First-principles data

Calculations on Cu8ZnCoTa6O24 (space group R-3) with Boltzmann equation in r²SCAN+U (remark: without scattering by spins) yield a ratio of κph along the most conductive direction to that along the least conductive (300 K, Boltzmann equation, r²SCAN+U) of 1.09, a smallest principal value of the lattice thermal conductivity tensor at 300 K from the Boltzmann transport equation with r²SCAN+U of 2.11 W m-1 K-1 and an isotropically averaged lattice contribution to the thermal conductivity at 300 K (DFT+U, r2SCAN functional) of 2.17 W m-1 K-1.